When Nb2TiO6 (P-3m1) is calculated with rSCAN, the density of states within about 0.2 eV of the Fermi level is 0.928 states/eV per atom, the spin polarisation near the Fermi level is 7.89 % and the largest spin moment on one atom is 0.680 μB.

When orthorhombic titanium monosilicide (Cmmm) (ε_[001] = -1%, uniaxial) is calculated with DFT (PBEsol), the density of states within about 0.2 eV of the Fermi level is 0.581 states/eV per atom, the mean Fermi velocity is 4.634 10⁵ m/s, the energy relative to the unstrained cell is 0.712 meV/atom and the uniaxial stress, positive in tension is -1.647 GPa.

We ran optB88-vdW on orthorhombic PtCuAsS2 (Cmc2_1) (+2.4% [010] uniaxial strain, lateral dimensions fixed) (remark: doubtful) and found that its density of states within about 0.2 eV of the Fermi level is 0.107 states/eV per atom.

When tetragonal TaNbIr2 (P4/mmm) is calculated with DFT (PBEsol), the density of states within about 0.2 eV of the Fermi level is 0.772 states/eV per atom.

We ran DFT (PBEsol) on hexagonal HfTiN2 (P-6m2) (+2% [1-100] uniaxial strain, lateral dimensions fixed) and found that its density of states within about 0.2 eV of the Fermi level is 0.264 states/eV per atom, its energy relative to the unstrained cell is 6.441 meV/atom and its uniaxial stress, positive in tension is 10.28 GPa.

When orthorhombic platinum silicide (ε_[001] = +3%, uniaxial) is calculated with DFT (PBE), the density of states within about 0.2 eV of the Fermi level is 0.258 states/eV per atom.

When trigonal NiRhAsBi (P3m1) is calculated with DFT (PBE), the density of states within about 0.2 eV of the Fermi level is 0.678 states/eV per atom and the mean Fermi velocity is 5.038 10⁵ m/s.

When a sheet of SnWS4 is calculated with DFT (PBE), the density of states within about 0.2 eV of the Fermi level is 0.285 states/eV per atom.

When rock-salt GaAs (Fm-3m) is calculated with DFT (PBEsol), the density of states within about 0.2 eV of the Fermi level is 0.542 states/eV per atom, the mean Fermi velocity is 9.569 10⁵ m/s and the energy relative to the zinc blende structure is 268.4 meV/atom.

We ran PBE+U on tetragonal CrMoO6 (P4/mmm) (P = 5 GPa) and found that its density of states within about 0.2 eV of the Fermi level is 0.410 states/eV per atom and its largest spin moment on one atom is 0.000 μB.

When monoclinic VSnS4 (P2/m) is calculated with DFT (LDA), the density of states within about 0.2 eV of the Fermi level is 0.512 states/eV per atom, the spin polarisation near the Fermi level is 27.63 % and the largest spin moment on one atom is 0.482 μB.

When rhombohedral Al2PAs (R-3m) ((0001)-plane biaxial strain: +1%) is calculated with revPBE, the density of states within about 0.2 eV of the Fermi level is 0.361 states/eV per atom, the mean Fermi velocity is 6.714 10⁵ m/s, the energy relative to the unstrained cell is 1.968 meV/atom and the mean in-plane stress, positive in tension is 1.427 GPa.

We ran DFT (PBEsol) on W2MoSi6 (C2/m) (+1.5% uniaxial strain along [100]) and found that its density of states within about 0.2 eV of the Fermi level is 0.096 states/eV per atom, its energy relative to the unstrained cell is 4.511 meV/atom and its uniaxial stress, positive in tension is 7.204 GPa.

We ran DFT (PBEsol) on orthorhombic TiVN2 (Pmm2) ((010)-plane biaxial strain: +2%) and found that its density of states within about 0.2 eV of the Fermi level is 0.812 states/eV per atom, its mean Fermi velocity is 2.050 10⁵ m/s, its energy relative to the unstrained cell is 15.06 meV/atom and its mean in-plane stress, positive in tension is 13.76 GPa.

We ran DFT (r2SCAN) on L12 Fe3Pd (Pm-3m) and found that its density of states within about 0.2 eV of the Fermi level is 0.973 states/eV per atom, its mean Fermi velocity is 3.165 10⁵ m/s, its spin polarisation near the Fermi level is -74.28 % and its largest spin moment on one atom is 3.029 μB.

When a 2D sheet of YCI (uniaxial strain of +2.25% parallel to the shortest primitive vector, no Poisson relaxation) is calculated with DFT (LDA), the density of states within about 0.2 eV of the Fermi level is 0.262 states/eV per atom.

When monoclinic TaNb4N5 (Cm) ((001)-plane biaxial strain: -1.5%) is calculated with DFT (r2SCAN), the density of states within about 0.2 eV of the Fermi level is 0.072 states/eV per atom, the energy relative to the unstrained cell is 11.67 meV/atom and the mean in-plane stress, positive in tension is -11.43 GPa.

We ran PW91 on monoclinic BaPdZnAs2 (C2/m) ((001)-plane biaxial strain: +2.4%) and found that its density of states within about 0.2 eV of the Fermi level is 0.485 states/eV per atom.

We ran PBE+D3(BJ) on trigonal Re2SSe3 (P3m1) and found that its density of states within about 0.2 eV of the Fermi level is 0.703 states/eV per atom, its shear modulus (Hill average) is 32.99 GPa, its Young's modulus (Hill average) is 80.29 GPa, its elastic constant C11 is 120.2 GPa, its elastic constant C12 is -9.41 GPa and its elastic constant C13 is 33.92 GPa.

We ran DFT (PBEsol) on B2 WMo (Pm-3m) and found that its density of states within about 0.2 eV of the Fermi level is 0.535 states/eV per atom.

When Ti2IrPdSi4 (Pm) (+1.5% biaxial strain in the (001) plane) is calculated with DFT (r2SCAN), the density of states within about 0.2 eV of the Fermi level is 0.481 states/eV per atom, the energy relative to the unstrained cell is 2.212 meV/atom and the mean in-plane stress, positive in tension is 1.690 GPa.

When tetragonal La6ZnAlC2 (P4/mmm) is calculated with DFT (LDA), the density of states within about 0.2 eV of the Fermi level is 1.077 states/eV per atom.

We ran DFT (PBEsol) on a 2D sheet of HfTi2Se5Te (lattice fixed to that of HfZr2Se5Te) (remark: doubtful) and found that its density of states within about 0.2 eV of the Fermi level is 0.196 states/eV per atom.

We ran DFT (PBE) on ZrNiSi2 (Pmn21) and found that its density of states within about 0.2 eV of the Fermi level is 0.291 states/eV per atom.

We ran DFT (r2SCAN) on trigonal SnGe (P3m1) (lattice fixed to that of InSn) (remark: doubtful) and found that its density of states within about 0.2 eV of the Fermi level is 0.482 states/eV per atom and its mean Fermi velocity is 8.817 10⁵ m/s.

We ran PBE+D3(BJ) on NbSeTe (P-6m2) (+1.5% shear strain between [11-20] and [0001]) and found that its density of states within about 0.2 eV of the Fermi level is 1.070 states/eV per atom, its energy relative to the unstrained cell is 0.171 meV/atom and its shear stress is 0.166 GPa.

We ran DFT (PBE) on delafossite PdCoO2 (R-3m) and found that its density of states within about 0.2 eV of the Fermi level is 0.203 states/eV per atom and its mean Fermi velocity is 4.264 10⁵ m/s.

We ran MS2 on cubic vanadium (Im-3m) and found that its density of states within about 0.2 eV of the Fermi level is 1.774 states/eV per atom, its mean Fermi velocity is 3.923 10⁵ m/s, its shear modulus (Hill average) is 27.57 GPa, its Young's modulus (Hill average) is 79.01 GPa, its elastic constant C11 is 273.8 GPa and its elastic constant C12 is 156.2 GPa. In experiments on it, the shear modulus is 46.7 GPa (A2), the Young's modulus is 130 GPa (bcc), the C11 is 229 GPa (single crystal, 300 K) and the C12 is 119 GPa (cubic, single crystal, 293 K).

When orthorhombic CrW3C2N2 (Fmm2) (+2.4% biaxial strain parallel to (001), zero out-of-plane strain) is calculated with DFT (r2SCAN), the density of states within about 0.2 eV of the Fermi level is 0.407 states/eV per atom, the energy relative to the unstrained cell is 33.75 meV/atom and the mean in-plane stress, positive in tension is 21.67 GPa.

We ran DFT (PBE) on rhombohedral bismuth ferrite (R3c) (remark: not the ground state) and found that its density of states within about 0.2 eV of the Fermi level is 0.603 states/eV per atom, its spin polarisation near the Fermi level is -55.95 % and its largest spin moment on one atom is 3.055 μB. When BiFeO3 (R3c) is measured, the ordered moment is 3.7 μB (perovskite, for Fe, neutron diffraction).

When rhombohedral TiTa2NbN4 (R3m) (P = 4 GPa) is calculated with DFT (PBE), the density of states within about 0.2 eV of the Fermi level is 0.435 states/eV per atom.

We ran LAK on tetragonal TaNb2P3 (I4/mmm) (P = 4 GPa) and found that its density of states within about 0.2 eV of the Fermi level is 0.686 states/eV per atom.